According to r2SCAN+rVV10, ordered W₀.₅Mo₀.₅O₃ in Pmn2₁ has a lowest optical phonon frequency at Γ (imaginary shown as negative) of 41.41 1/cm.
According to rev-vdW-DF2, GeSb2Se2Te2 in R3m has a lowest optical phonon frequency at Γ (imaginary shown as negative) of 38.11 1/cm.
At the PET-OMat-S (machine-learned potential) level, CoAg in P-6m2 shows a lowest optical phonon frequency at Γ (imaginary shown as negative) of 84.42 1/cm.
According to DFT (PBEsol), Zr₂PdZn in P4/mmm has a lowest optical phonon frequency at Γ (imaginary shown as negative) of 88.18 1/cm.
According to PBE+D3(BJ), HfNbS4 in P2/m has a lowest optical phonon frequency at Γ (imaginary shown as negative) of 90.93 1/cm.
At the SevenNet-l3i5 (machine-learned potential) level, In₂AlAs₂Sb in Imm2 shows a lowest optical phonon frequency at Γ (imaginary shown as negative) of 43.36 1/cm.
At the PET-OMat-S (machine-learned potential) level, HfSnS₄ in Imma shows a lowest optical phonon frequency at Γ (imaginary shown as negative) of 37.16 1/cm.
According to DFT (PBEsol), NiCdSn2 in P-3m1 has a lowest optical phonon frequency at Γ (imaginary shown as negative) of 91.80 1/cm.
At the PET-OMAD-S (machine-learned potential) level, Au₃CuSn₄ in C2/m shows a lowest optical phonon frequency at Γ (imaginary shown as negative) of 39.24 1/cm.
At the DFT (PBEsol) level, Al₂NP in R-3m shows a lowest optical phonon frequency at Γ (imaginary shown as negative) of 224.1 1/cm.
At the PET-MAD-S 1.6+D3(BJ) (machine-learned potential) level, BiSbSeTe₂ in R3m shows a lowest optical phonon frequency at Γ (imaginary shown as negative) of 40.14 1/cm.
According to MACE-MPA-0 (machine-learned potential), ZrWC₂ in P-6m2 has a lowest optical phonon frequency at Γ (imaginary shown as negative) of 136.8 1/cm.
According to rigid-ion Morse (force field), ordered Mg₀.₈Zn₀.₂O in Immm has a lowest optical phonon frequency at Γ (imaginary shown as negative) of 158.7 1/cm.
At the PET-OMAD-S (machine-learned potential) level, ordered Hf₀.₅Ti₀.₅Si₂ in Amm2 shows a lowest optical phonon frequency at Γ (imaginary shown as negative) of 152.6 1/cm.
At the DFT (PBE) level, MoSiC₂ in R3m shows a lowest optical phonon frequency at Γ (imaginary shown as negative) of 140.0 1/cm.
At the MEAM (force field) level, CoNiAl₂ in P2₁ shows a lowest optical phonon frequency at Γ (imaginary shown as negative) of 129.5 1/cm.
According to DFT (PBE), PdNi in P-6m2 has a lowest optical phonon frequency at Γ (imaginary shown as negative) of 115.2 1/cm.
According to DFT (PBE), Ca₂PbF₆ in P-3m1 has a lowest optical phonon frequency at Γ (imaginary shown as negative) of 67.22 1/cm.
At the SevenNet-0+D3(BJ) (machine-learned potential) level, Sn₃S₄Se₂ in C2/m shows a lowest optical phonon frequency at Γ (imaginary shown as negative) of 33.58 1/cm.
According to DFT (PBE), ordered GaAs₀.₂Sb₀.₈ in Imm2 has a lowest optical phonon frequency at Γ (imaginary shown as negative) of 47.77 1/cm.
According to DFT (PBEsol), Pb₃S₂Se in P-3m1 has a lowest optical phonon frequency at Γ (imaginary shown as negative) of 45.48 1/cm.
According to DFT (PBEsol), RbBa₂PCl₂ in P-6m2 has a lowest optical phonon frequency at Γ (imaginary shown as negative) of 36.25 1/cm and an average ε∞ of 4.740.
According to DFT (PBEsol), ordered Ga₀.₂Al₀.₈Sb in R3m has a lowest optical phonon frequency at Γ (imaginary shown as negative) of 34.16 1/cm.
According to PET-OMat-S (machine-learned potential), RhNiAl₂ in P4/mmm has a lowest optical phonon frequency at Γ (imaginary shown as negative) of 146.6 1/cm.